- BaNb2O6 (space group Pmma): r2SCAN meta-GGA calculated density 5.48 g/cm³, E_hull (compound itself excluded from the hull) 36 meV/atom, atomization energy per atom 6.63 eV atom⁻¹; vs measured: BaNb2O6 (orthorhombic): density = 5.44 g/cm³ (298 K)
- CaAs₂ (space group #98): r2SCAN meta-GGA calculated density 3.36 g/cm³, E_hull (compound itself excluded from the hull) 204 meV/atom, atomization energy per atom 3.28 eV atom⁻¹
- CoTi2O5 (space group Cmcm): r2SCAN+U calculated density 4.24 g/cm³, E_hull (compound itself excluded from the hull) -5 meV/atom
- ordered BeTe₀.₆Se₀.₄ (space group #119): r2SCAN+rVV10 calculated density 4.82 g/cm³, E_hull (compound itself excluded from the hull) 34 meV/atom, atomization energy per atom 3.86 eV atom⁻¹
- ZnAg₃Sr₄ (space group #25): r2SCAN meta-GGA calculated density 4.85 g/cm³, E_hull (compound itself excluded from the hull) 0 meV/atom, atomization energy per atom 2.42 eV atom⁻¹, DOS(EF) 0.57 per eV per atom
- TiSc₄N₅ (space group #139): r2SCAN meta-GGA calculated density 4.52 g/cm³, E_hull (compound itself excluded from the hull) 15 meV/atom, atomization energy per atom 6.59 eV atom⁻¹, DOS(EF) 0.15 per eV per atom
- Ga₂Au₂Li (space group #164): r2SCAN+rVV10 calculated density 10.45 g/cm³, E_hull (compound itself excluded from the hull) -7 meV/atom, atomization energy per atom 3.44 eV atom⁻¹, DOS(EF) 0.21 per eV per atom
- Hg₁₀Pt₃Cs₄ (space group #139): r2SCAN meta-GGA calculated density 8.87 g/cm³, E_hull (compound itself excluded from the hull) 16 meV/atom, atomization energy per atom 1.76 eV atom⁻¹, DOS(EF) 0.40 per eV per atom